Calculated properties

Al(CH3)I2(ads) on Al3Sc(111) with Al/Sc termination / r2SCAN+rVV10//rev-vdW-DF2 (remark: the same calculation in rev-vdW-DF2 missed its lab check on binding energies) / Gibbs free energy change on adsorption (harmonic) at 200 °C and 10 Pa: -0.91 eV / Gibbs free energy change on adsorption (harmonic) at 300 °C and 10 Pa: -0.64 eV / Gibbs free energy change on adsorption (harmonic) at 400 °C and 10 Pa: -0.38 eV
low-density a-InGaZnO4 model with ρ = 5.24 g·cm⁻³, H atom (neighbours In at 1.75 Å (which has 3 O); nearest O at 2.97 and 2.97 Å) at an O vacancy holding one H (charge 0; as H on metal; the missing O was bonded to 2 In and 2 Zn; nearest metals In at 2.1 Å, Zn at 2.4 Å, In at 2.4 Å, Zn at 2.6 Å and Ga at 4.1 Å) / HSE06 on r2SCAN geometries (remark: not checked against measurements; a learned potential made the glass; this form is never the stable one in HSE06) / ¹H a_iso: 12.6 MHz / ¹H HFCC (smallest-magnitude principal component): 6.3 MHz / ¹H hyperfine coupling tensor principal component (intermediate in magnitude): 6.9 MHz / principal hyperfine parameter A_ii of ¹H (largest in magnitude): 24.5 MHz
three-coordinated Si defect (2 × N, 1 × O neighbors) near the interface of Si(001) with Si4O5N2, 4.1 Å into the amorphous Si4O5N2 from interface 1, total charge 0, reaction: Si-H + H2O → Si-OH + H2 / HISS + transition-state theory with a kT/h prefactor (remark: one path at one site in one model; an end point may not be fully relaxed; not checked against measurements) / log10 of the backward rate constant in s⁻¹, including ZPE correction, at 125 °C: -15.0 / log10 of the backward rate constant in s⁻¹, including ZPE correction, at 400 °C: -3.3
amorphous SiCN:H with a hydrogen content of 21 at.% (simulation cell Si46N32C26H28), reaction Si-N + HF → Si-F + H-N of one molecule with one Si-N bond, N bound to 3 Si is displaced from Si with 2 N and 2 C ligands, at a single representative 1.73 Å bond forming Si–N–Si angles of 121° and 122° / transition-state theory on r2SCAN+rVV10 (remark: not checked against measurements; the glass is a bond-switching model; this glass's gap and easiest reactions may be those of defects; the highest of 2 saddles; rough, as the saddle's unstable mode wasn't resolved; the attacked bond doesn't fully break; no tunnelling or back reaction) / log₁₀ of the elementary-step rate constant in s⁻¹ once the molecule has reached the bond, at 400 °C: 1.1 / log10(r/s⁻¹) for the per-bond rate r at 400 °C and an equilibrium gas pressure of 1 bar: -3.4 / log₁₀ of the elementary-step rate constant in s⁻¹ once the molecule has reached the bond, at 900 °C: 6.0 / log10(r/s⁻¹) for the per-bond rate r at 900 °C and an equilibrium gas pressure of 1 bar: 0.3
pristine Mo(110), reaction thiophene → C4H4S* (with its ring open), slab cell with a surface area of 1.12 nm² / r2SCAN+rVV10 (remark: the saddle may be that of another motion) / C–S separation at the saddle point for the bond that breaks: 1.83 angstrom / lower limit on the imaginary-mode wavenumber at the TS: 55 cm^-1 / zero-point correction to the TS energy referenced to the separated reactants: -0.06 eV
gas-phase reaction Ru(C2H5)Cp(CO)2 + SiCl(OSiH3)3 → RuCpCl(CO)2 + Si(OSiH3)3(CH2CH3), second reactant: a molecular model of a chloride; surface modeled: silica / PW6B95-D3(BJ)//ωB97X-D3(BJ) (remark: not checked against measurements) / 298 K enthalpy of the transition structure for elementary step 2 of 2 on the singlet PES relative to infinitely separated reactants: 113.1 kJ mol⁻¹
the reaction Me-amd* + CH3OH* → HMe-amd* + CH3O* on Ir(111), HMe-amd: N,N'-dimethylacetamidine, Me-amd: N,N'-dimethylacetamidinate / harmonic transition-state theory on rev-vdW-DF2 (remark: this method missed its lab check on barriers) / log10 of the forward rate constant in s⁻¹ at 200 °C, per site at unit coverages: 8.0 / log10 of the forward rate constant in s⁻¹ at 300 °C, per site at unit coverages: 8.5 / log10 of the forward rate constant in s⁻¹ at 400 °C, per site at unit coverages: 9.0
amorphous HfO2 with 6.7×10¹⁴ OH/cm², reaction Hf(NMe2)4 → HfC8H24N4(H)* (in which the surface's O-H bond parts, with what it took from the surface in brackets; Hf(NMe2)4 = tetrakis(dimethylamido)hafnium) at a full inhibitor layer of (diethylamino)trimethylsilane (bound by SiMe3(NEt2) + H* → SiC3H9* + C4H11N; 2.5 per nm²), less one molecule per cell,, slab cell with a surface area of 1.19 nm² / ωB97M-V//r2SCAN+rVV10 (remark: not checked against measurements; a product has no bond to the surface, and might desorb; one patch of a glass that a learned potential made) / ΔE, separated reactants → adsorbed products: -0.94 eV
cyclo[CH2CH2CH2CH2CH2CH2CHCH](ads) on Cu(111) / r2SCAN+rVV10//rev-vdW-DF2 (remark: the same calculation in rev-vdW-DF2 missed its lab check on binding energies) / Gibbs free energy change on adsorption (harmonic) at 200 °C and 10 Pa: 0.21 eV / Gibbs free energy change on adsorption (harmonic) at 300 °C and 10 Pa: 0.48 eV / Gibbs free energy change on adsorption (harmonic) at 400 °C and 10 Pa: 0.74 eV
monoclinic (P21/c) ZrO2 with Sc on 9.38% of the cation sites and V on 9.38% of the cation sites, stress-free, one quasi-random Zr26Sc3V3O64 cell / r2SCAN+rVV10 (remark: not checked against measurements) / mean electronic dielectric constant: 5.13
Ti (P6_3/mmc, hexagonal), F bound to a monovacancy, vacancies in thermal equilibrium, F2 partial pressure of 1 bar, neglecting compound formation / r2SCAN+rVV10 on rescaled r2SCAN geometries (remark: not checked against measurements; beyond the dilute limit, so only a formal value) / log10 of the fluorine solubility (atoms per host atom) at 100 °C: 27.1 / log10 of the fluorine solubility (atoms per host atom) at 400 °C: 13.5 / log10 of the fluorine solubility (atoms per host atom) at 800 °C: 7.2
gaseous SnCl3(OAc), name: (acetato)trichlorotin / ωB97X-D3(BJ) / Cl-Sn-O bond angle (min.): 90 deg / max. bond angle Cl-Sn-O: 154 deg / O–Sn–O valence angle: 60 deg
amorphous La2Si2O7, reaction La-O + H2O → La-OH + H-O of one molecule with one La-O bond, at one 2.43 Å bond picked as typical, with the attacked La bonded to 8 O, and the leaving O to 1 Si and 2 La at angles of 108° and 157° to the bond / PBE0-D3(BJ) on r2SCAN+rVV10 geometries (remark: not checked against measurements; a learned potential made the glass; other bonds change too; the search is unsure in glasses with a metal) / reactant complex energy with respect to the isolated molecule and the empty glass: -0.12 eV
the reaction AlH(CH3)2* → AlH(CH3)* + CH3* on Al-terminated θ-CuAl2(001) precovered with 15.7 Al per nm², 1.46 nm² cell / harmonic transition-state theory on r2SCAN+rVV10//rev-vdW-DF2 (remark: the same calculation in rev-vdW-DF2 missed its lab check on clean surfaces' barriers) / log10 of the forward rate constant in s⁻¹ at 200 °C: 8.5 / log10 of the forward rate constant in s⁻¹ at 300 °C: 9.1 / log10 of the forward rate constant in s⁻¹ at 400 °C: 9.5 / log10 of the site-normalized backward rate constant in s⁻¹ at unit coverages, 300 °C: 7.1 / base-10 logarithm of the reactive sticking coefficient at 300 °C: 0.0
Si(100)-(2×1):H with one H per dimer atom, etch step (*O)(*Si)(*SiH)SiF + HF(g) + H2O(g) → (*Si)(*SiH)SiF2···*OH + H2O(g) (HF adding across the Si-O back bond, with H2O as the proton's relay; O inserted in one of its back bonds), 1.18 nm² slab model / r2SCAN+rVV10 (remark: not checked against measurements) / ΔE_ads of the co-adsorbed reactant pair (negative if favorable): -0.97 eV / reaction energy from separated reactants to separated products: 0.35 eV / net energy change from separated reactants to separated products at the best site located: 0.10 eV / relative energy of the adsorbed product state (separated reactants = 0): -0.45 eV
pristine Ru(0001), reaction [C2H3O2]* + Ru(tmm)(CO)3 → [C2H3O2]Ru(tmm)(CO)2* + CO (Ru(tmm)(CO)3 = tricarbonyl(trimethylenemethane)ruthenium) at a full inhibitor layer of acetic acid (bound by AcOH → C2H3O2* + ½ H2; 7.6 per nm²), 1.57 nm² periodic slab, gas held at 10 Pa / transition-state theory on optB88-vdW//r2SCAN+rVV10 (remark: not checked against measurements; an unconfirmed saddle; with estimated vibrations) / E_a(from adsorbed state, 250 °C) in the Arrhenius rate law: 2.17 eV / decadic logarithm of the rate coefficient in s⁻¹ for reaction out of the adsorbed state at 250 °C: -8.4 / log10 of the back-reaction rate constant in s⁻¹ at 250 °C: 7.0 / log10 of the reaction probability per surface collision at 250 °C: -22.5
gas-phase dissociative ionization e⁻ + TiMeF3 → TiMeF2⁺ + F + 2 e⁻ / ωB97M-V//ωB97X-D3(BJ) (remark: not checked against measurements) / 0 K thermochemical threshold energy: 14.33 eV
substitutional defect In_Se in an unsupported 2H-WSe2 sheet one monolayer thick / hybrid DFT (HSE06) (remark: a lower bound, as the guest's own compounds aren't counted; not checked against measurements) / formation energy of the neutral defect (W-rich, In from solid In): 2.32 eV / formation energy of the neutral defect (Se-rich, In from solid In): 3.29 eV
gas-phase dissociative ionization e⁻ + Ta(NtBu)(NH2)3 → Ta(NH2)3⁺ + NtBu + 2 e⁻ / r2SCAN-D4//ωB97X-D3(BJ) (remark: not checked against measurements) / 0 K thermochemical threshold energy: 11.47 eV
hcp Ti(0001) / Si-terminated fluorite CoSi2(111) junction, layers listed bottom to top, 12:7 commensurate supercell, up to 1.1% strain, close-packed directions misaligned by 11° between successive crystals / LDA + Landauer transport (remark: the same calculation in r2SCAN missed its lab check on sharp joins of pure metals; an idealized interface; may not be converged; its magnetic state is unsure) / specific resistance (resistance × area): 2.63 fΩ m² / mean electron reflectance for upward incidence from the lower Ti: 64.9 % / mean backscattering probability for electrons from the upper CoSi2: 69.0 % / ballistic Landauer conductance per unit area: 0.2544 ×10¹⁵ S/m²
amorphous In-Zn-O with In:Zn = 1:1, In atom (bonded to 5 O; to 6 O without the defect; 3.19 Å from the defect) at an O vacancy holding two H (charge +2; as one H on metal and a hydroxyl; the missing O was bonded to 4 In; nearest metals In at 2.0 Å, In at 2.1 Å, In at 2.4 Å, In at 2.6 Å and In at 3.5 Å) / LAK on r2SCAN geometries (remark: such values missed their lab check, which had only other elements; a learned potential made the glass; the sign means little, as η is near 1) / indium-115 quadrupolar coupling C_Q: 144 MHz
gaseous ZrS, name: zirconium monosulfide / PBE0-D3(BJ)//ωB97X-D3(BJ) (remark: not checked against measurements) / vertical electron detachment energy of the anion: 1.31 eV
Mg on the Al site at the 180° domain boundary on the (21-30) plane in wurtzite AlN, inversion domain boundary (IDB*) stepping via migration of its kinks, kink spacing 2½ cells, +4% biaxial strain normal to the polar axis, q = -1, 83 Å² of wall per defect / r2SCAN+rVV10 (remark: not checked against measurements; uncorrected for its images' field, which can attract the wall) / binding energy between defect and domain wall, E_b > 0 for attraction: 0.124 eV / absolute energy difference between the two domains: 0.000 eV
SiGe (F-43m) with 6.25% of the Ge atoms replaced by Sb (1.5×10²¹ cm⁻³), ordered alloy, periodically repeated neutral dopants, lattice constants fixed at the undoped r2SCAN values, no SOC / LAK on r2SCAN geometries (remark: not checked against measurements) / root-mean-square matrix element for electron scattering by dopants, multiplied by the cell volume, at wavevector transfer 1.13 Å⁻¹ and 0.07 eV from the band edge: 55 eV Å³